Calculated properties

## amorphous HfO$_2$ with 6.7 OH per nm² after the reaction O-H* + MoCp2H2 → O-MoH(C$_5$H$_5$)$_2$* + H$_2$, reaction MoH(C5H5)2* + H2 → MoH2(C5H5)* + CpH, cell footprint 1.19 nm²
HSE06-D3(BJ)//r²SCAN+rVV10 results
remark: not checked against measurements; a lower path may exist; one patch of a glass that a learned potential made; the reference surface relaxed to a lower form
activation barrier (from the adsorbed state): 1.88 eV
transition-state energy (relative to the separated reactants): 1.74 eV

## pristine TiN(100), reaction [C5HF6O2]* + Mo(CO)6 → [C5HF6O2]Mo(CO)5* + CO at a full inhibitor layer of hexafluoroacetylacetone (enol) (bound by Hhfac → C5HO2F6* + ½ H2; 2.8 per nm²), cell footprint 1.78 nm²
r²SCAN+rVV10 results
remark: not checked against measurements; from a constrained structure, not a true saddle; its electronic state is in doubt
activation barrier (from the adsorbed state): 4.58 eV

## α-cristobalite SiO$_2$(101) at a coverage of 4.9 Cl nm⁻², reaction Cl* + HfCp(NMe2)3 → NMe2* + Hf(C5H5)Cl(NMe2)2 (HfCp(NMe2)3 = (cyclopentadienyl)tris(dimethylamido)hafnium), cell footprint 1.63 nm²
ωB97M-V//r²SCAN+rVV10 results
remark: r2SCAN+rVV10 missed its lab check on barriers; a lower path may exist
activation barrier (from the adsorbed state): 0.81 eV
transition-state energy (relative to the separated reactants): 0.08 eV

## bare ruthenium(0001), reaction Ta(NtBu)(NMe2)3 → C10H26N4Ta* + H* (by C-H scission; Ta(NtBu)(NMe2)3 = (tert-butylimido)tris(dimethylamido)tantalum) at a full inhibitor layer of (dimethylamino)trimethylsilane (bound by SiMe3(NMe2) → SiC5H14N* + ½ H2; 1.9 per nm²), cell footprint 1.57 nm²
optB88-vdW//r²SCAN+rVV10 results
remark: not checked against measurements; an unconfirmed saddle; the inhibitors move aside, over an unknown barrier
activation barrier (from the adsorbed state): 1.48 eV